Computed values

LDA run on TiMnPtAl (F-43m), Co substituting for Pt, 1 in 8 (remark: doubtful: the moment doesn't fit the electron count, so bands are partly filled on this k-mesh) finished: total magnetic moment per cell = 0.778 Bohr magnetons, largest on-site spin moment = 0.936 Bohr magnetons